Ag2Zn4AlGaO8 (space group Amm2) by DFT (r2SCAN) -> reciprocal of the direction-averaged inverse hole effective mass 2.728 m_0, energy relative to the composition-weighted average of AgZn₂AlO₄ and AgZn₂GaO₄ in their I4̄2m forms 0.966 meV/atom
CuAg₂TaSSe₃ (space group Cm) by hybrid DFT (HSE06) -> reciprocal of the direction-averaged inverse hole effective mass 0.853 m_0
9R-BaGeO3 (space group R-3m) by mBJ -> reciprocal of the direction-averaged inverse hole effective mass 2.268 m_0
AlPTe₂Se₂ (space group P1) by DFT (PBEsol) (remark: doubtful) -> reciprocal of the direction-averaged inverse hole effective mass 0.522 m_0
Sn₂InSbTe₅ (space group P2₁) by rev-vdW-DF2 (remark: doubtful: the k-points may have missed a band edge, or a crossing of bands) -> reciprocal of the direction-averaged inverse hole effective mass 0.442 m_0
Cs2PdSe2 (space group Pbam) by DFT (PBEsol) -> reciprocal of the direction-averaged inverse hole effective mass 0.888 m_0, Hill shear modulus 11.53 GPa, E_Hill 30.44 GPa, maximum zone-centre phonon frequency ω_max of the modelled cell 231.9 cm^-1, Poisson's ratio (Voigt–Reuss–Hill average) 0.320, longitudinal acoustic velocity (polycrystalline average) 2.784 km s⁻¹
CuI (space group P3̄m1), 2D sheet, layer number N = 1 by DFT-LDA -> reciprocal of the direction-averaged inverse hole effective mass 0.617 m_0
BaSr4O5 (space group C2/m) by DFT (PBEsol) -> reciprocal of the direction-averaged inverse hole effective mass 1.412 m_0, Hill shear modulus 52.96 GPa, E_Hill 132.5 GPa, Poisson's ratio (Voigt–Reuss–Hill average) 0.251, longitudinal acoustic velocity (polycrystalline average) 5.450 km s⁻¹
Hf₂ZrSnS₈ (space group C2/m), 2D sheet, layer count 3 by r²SCAN+D3(BJ) -> reciprocal of the direction-averaged inverse hole effective mass 2.402 m_0
GaTeSiAs (space group P3m1) by r²SCAN+D3(BJ) -> reciprocal of the direction-averaged inverse hole effective mass 0.215 m_0
ordered Mg₀.₅Cd₀.₂₅Hg₀.₂₅Te (space group P3m1) by r²SCAN+D3(BJ)+SOC -> reciprocal of the direction-averaged inverse hole effective mass 0.174 m_0
Ca₃CdO₂S₂ (space group Pmm2) by DFT (r2SCAN) (remark: doubtful) -> reciprocal of the direction-averaged inverse hole effective mass 0.750 m_0